First-principles data

LiIn3Br6 (P21/c) | DD-RSH-CAM with spin-orbit coupling | computed minimum direct energy gap less the fundamental gap with the dielectric-dependent range-separated hybrid DD-RSH-CAM: 0.10 eV
Zn2P2Se6 (P-31c) | DD-RSH-CAM with spin-orbit coupling | computed minimum direct energy gap less the fundamental gap with the dielectric-dependent range-separated hybrid DD-RSH-CAM: 0.17 eV
As1 Na1 Se2 (Cc) | DD-RSH-CAM with spin-orbit coupling | computed minimum direct energy gap less the fundamental gap with the dielectric-dependent range-separated hybrid DD-RSH-CAM: 0.03 eV
Bi3 I2 K1 O4 (Cm) | DD-RSH-CAM with spin-orbit coupling | computed minimum direct energy gap less the fundamental gap with the dielectric-dependent range-separated hybrid DD-RSH-CAM: 0.05 eV
cubic SrGeO3 | DD-RSH-CAM with spin-orbit coupling | computed minimum direct energy gap less the fundamental gap with the dielectric-dependent range-separated hybrid DD-RSH-CAM: 0.64 eV
Cl2 In1 Tl1 (Amm2) | DD-RSH-CAM with spin-orbit coupling | computed minimum direct energy gap less the fundamental gap with the dielectric-dependent range-separated hybrid DD-RSH-CAM: 0.16 eV
Li4 Mg1 P2 (R3m) | DD-RSH-CAM | computed minimum direct energy gap less the fundamental gap with the dielectric-dependent range-separated hybrid DD-RSH-CAM: 0.68 eV
NaCl-type CsF | DD-RSH-CAM with spin-orbit coupling | computed minimum direct energy gap less the fundamental gap with the dielectric-dependent range-separated hybrid DD-RSH-CAM: 0.08 eV
N3 Th1 V1 (R3c) | DD-RSH-CAM with spin-orbit coupling | computed minimum direct energy gap less the fundamental gap with the dielectric-dependent range-separated hybrid DD-RSH-CAM: 0.08 eV
Al1 Cs2 Na1 P2 (Ibam) | DD-RSH-CAM with spin-orbit coupling | computed minimum direct energy gap less the fundamental gap with the dielectric-dependent range-separated hybrid DD-RSH-CAM: 0.23 eV
ilmenite-type ZnGeO3 (R-3) | DD-RSH-CAM with spin-orbit coupling | computed minimum direct energy gap less the fundamental gap with the dielectric-dependent range-separated hybrid DD-RSH-CAM: 0.20 eV
Cl4 I2 Rb2 Se1 (I4/m) | DD-RSH-CAM with spin-orbit coupling | computed minimum direct energy gap less the fundamental gap with the dielectric-dependent range-separated hybrid DD-RSH-CAM: 0.23 eV